Within r²SCAN, tetragonal Rh-Pt-Cu compound Rh₂Pt₉Cu [P4/mmm] is found to have a net magnetic moment μ of 0.0 μB/atom.

trigonal cobalt platinum neptunium oxide CoPtNpO₆ [P3̄1c] was studied in r2SCAN+U, where its magnetic moment on the cobalt atom equals 2.61 Bohr magnetons, its magnetic moment on the neptunium atom equals 1.17 Bohr magnetons and its magnetic moment on the oxygen atom equals -0.03 Bohr magnetons.

Within r2SCAN+rVV10, tetragonal Sr₄GeAs₄ [P4₂/nmc] is found to have a B/G of 1.65, a longitudinal sound velocity of 4.29 km/s, a transverse acoustic velocity of 2.48 km/s, an average sound velocity of 2.76 km/s, a Debye temperature θD of 267 K and a minimal lattice thermal conductivity (k_min) of 0.55 W/(m·K).

BiMgO2F [P4mm] was studied in r²SCAN, where its volume equals 14 Å3/atom.

triclinic calcium manganese oxide Ca₂Mn₉O₁₃ [P1̄] was studied in r2SCAN+U, where its normalized volume derivative of the magnetic moment, (V/M)(dM/dV) equals 0.13 and its bulk modulus −V(∂P/∂V) equals 124 GPa.

triclinic cesium plutonium chloride Cs₃Pu₂Cl₈ [P1̄] was studied in r2SCAN+rVV10, where its formation enthalpy equals -2.4 eV/atom.

Ba2Zn6In [P-3m1] was studied in r²SCAN, where its ρλ along the worst axis equals 19.4 ×10⁻¹⁶ Ω m².

tetragonal samarium ruthenium silicide SmRu₂Si₂ [I4/mmm] was studied in r²SCAN, where its density of electronic states at εF equals 0.42 per eV per atom.

Within r²SCAN, Co2CuAl3 [P4/mmm] is found to have a Drude plasma frequency of 4.18 eV, a square root of the mean-square Fermi velocity of 5.83 ×10⁵ m/s, a figure of merit ρ0λ of 17.1 ×10⁻¹⁶ Ω m², a minimum plasma frequency of 4.02 eV, a max. plasma freq. of 4.26 eV and a ρλ along the most favorable axis of 16.5 ×10⁻¹⁶ Ω m².

Within r2SCAN+rVV10, Tl2PrNdS4 [P2/m] is found to have a volume of 28 Å3/atom.

HfFe2Pd8 [C2/m] was studied in r²SCAN, where its dNN(Fe–Pd) equals 2.60 angstrom and its dNN(Hf–Pd) equals 2.72 angstrom.

Within r²SCAN, Rh3ZnIn3 [R-3m] is found to have an EFG Vzz (Rh) of 1.32 ×10²¹ V/m², an EFG asymmetry (Rh) of 0.53, an EFG Vzz (Zn) of 6.03 ×10²¹ V/m², an EFG asymmetry (Zn) of 0.00, a magnitude of the Zn quadrupole coupling constant of 17.8 MHz and a highest Zn NQR frequency of 5.34 MHz.

trigonal cerium iridium iodide CeIrI [P3̄m1] was studied in HSE06, where its theoretical energy gap equals 0.0 eV.

Within r2SCAN+rVV10, monoclinic NaCuPuTeSe₂ [P2₁/m] is found to have a D(EF) with spin-orbit interaction of 0.46 per eV per atom.

rhombohedral TbZnPO [R3̄m] was studied in r²SCAN, where its dNN(Tb–O) equals 2.26 angstrom and its dNN(Zn–P) equals 2.36 angstrom.

Within r²SCAN, monoclinic Rh-Cu-Zn compound RhCu₄Zn [C2/m] is found to have an average Rh Bader charge of -0.47 e, an average Cu Bader charge of 0.04 e and an average Zn Bader charge of 0.32 e.

hexagonal Mg-Ru-Rh-Sn compound Mg₃Ru₂RhSn₃ [P6̄2m] was studied in r²SCAN, where its occupation n_4d per Ru atom equals 7.8, its centre of gravity of the occupied Ru 4d states with respect to the Fermi energy equals -1.84 eV, its occupation n_4d per Rh atom equals 8.8, its centre of gravity of the occupied Rh 4d states with respect to the Fermi energy equals -2.31 eV, its occupation n_5s per Sn atom equals 1.5 and its centre of gravity of the occupied Sn 5s states with respect to the Fermi energy equals -7.88 eV.

Within r2SCAN+rVV10, hexagonal Cs-K-Au-Bi compound CsK₄AuBi₂ [P6₃/mmc] is found to have an occupation n_5p per Cs atom of 6.0, a DOS-weighted average of E − E_VBM over occupied Cs 5p states of -9.78 eV, an occupation n_3p per K atom of 6.0, a DOS-weighted average of E − E_VBM over occupied K 3p states of -14.97 eV, an occupation n_5d per Au atom of 9.8 and a DOS-weighted average of E − E_VBM over occupied Au 5d states of -3.65 eV.

Within r²SCAN, LiZnRhF6 [P42nm] is found to have an in-plane (ab) hole effective mass of 21 m_0.

Within r²SCAN, the 119Sn Mössbauer spectrum of SrPd4AlSn2 [R-3m] is found to have a chemical isomer shift of tin relative to SnO₂ or CaSnO₃ of 1.68 mm/s, a quadrupole splitting ΔEQ of Sn of -0.58 mm/s, an EFG Vzz (Sn) of 6.96 ×10²¹ V/m² and an EFG asymmetry (Sn) of 0.00.

Within r2SCAN+rVV10, monoclinic C₁₃H₁₄N₄OS [P2₁] is found to have an average C Bader charge of 0.38 e, an average H Bader charge of 0.08 e, an average O Bader charge of -1.24 e, an average N Bader charge of -1.27 e and an average S Bader charge of 0.28 e.

monoclinic CaTiO(PO₄) [C2/c] was studied in r2SCAN+U, where its average spin moment per Ti atom including induced moments equals 1 Bohr magnetons.

LaCoSi3 [I4mm] was studied in r²SCAN, where its B0 equals 120 GPa.

trigonal V-Mo-Ru compound V₄Mo₂Ru₃ [P3̄m1] was studied in r²SCAN, where its V 3d partial density of states at the Fermi level per eV per V atom equals 0.76, its Mo 4d partial density of states at the Fermi level per eV per Mo atom equals 1.00 and its Ru 4d partial density of states at the Fermi level per eV per Ru atom equals 1.05.